DFT results

Nb2TaSi2 (P4/mbm, no. 127)
functional: PET-OMAD-S (machine-learned potential)
B_0: 183 GPa

MgK2C2O6 (R-3m, no. 166), B on the C site, on 1 of 8 sublattice sites
functional: BLYP
remark: doubtful: it includes the strain energy of another functional's geometry
substitution energy E_sub: -1.37 eV

GaIrSc (Pnma, no. 62), Pb on the Ga site, on 1 of 8 sublattice sites
functional: LDA
remark: doubtful: it includes the strain energy of another functional's geometry
substitution energy E_sub: 1.50 eV

LaBr3, (0001) film, about 11 Å thick
functional: LDA
conduction band minimum below the vacuum level: 3.61 eV

full-Heusler HfNi2Sn (Fm-3m), (110) surface, 11.0 Å film
functional: TM
mean density of states in a window of roughly ±0.2 eV centred on E_F: 0.727 states/eV per atom

Ca3SiO (Imma, no. 74), Cd on the Ca site (11-fold site), with 4.17% cadmium
functional: r2SCAN
computed energy gap between occupied and unoccupied states: 0.079 eV

BiBa4Se2 (I41/amd, no. 141), La on the Ba site, on 1 of 16 sublattice sites
functional: PET-OMAD-S (machine-learned potential)
substitution energy E_sub: 0.94 eV

antiperovskite SnBa3O (Pm-3m, no. 221)
functional: r²SCAN+D3(BJ)
formation enthalpy: -1.67 eV atom⁻¹

CsK2Li3Se3O12 (Imm2)
functional: r²SCAN+D3(BJ)-ATM
maximum phonon frequency at Γ (simulation cell): 974.1 1/cm

Ba3ZrRu2O9 (P63/mmc), P substituting for O (next to 2 Ru), 1 in 18
functional: MACE-MPA-0 (machine-learned potential)
substitution energy E_sub: 3.94 eV

Mo2WTa3 (101) surface (P4/mmm, no. 123), 9.1 Å thick film
functional: r²SCAN+SOC
mean density of states in a window of roughly ±0.2 eV centred on E_F: 0.798 states/eV per atom

CoZrHfSi2 (C2/m, no. 12)
functional: PBEsol
minimum optical phonon frequency ω_min at the Γ point (imaginary modes negative): 99.66 1/cm

ZnPd4Ba2As3 (P-4m2, no. 115), neutral Zn on the As site (4-fold site), calculated in a cell of 30 atoms
functional: r2SCAN
mean density of states in a window of roughly ±0.4 eV centred on E_F: 0.506 states/eV per atom

Zn4HgCdMg2Te8 (Amm2, no. 38)
functional: SG4
orientationally averaged effective hole mass (harmonic average): 0.215 m_0
formation energy referenced to the I-42m phases of MgCdZn2Te4 and MgHgZn2Te4: -0.008 meV atom⁻¹

GeBiTe3 (P-31m, no. 162), ultrathin sheet, 4L
functional: rMS-RPBEl
ionization potential: 4.87 eV

In3PSb2 (010) surface (Cm, no. 8), 20.1 Å thick film
functional: WC
conduction band minimum below the vacuum level: 4.16 eV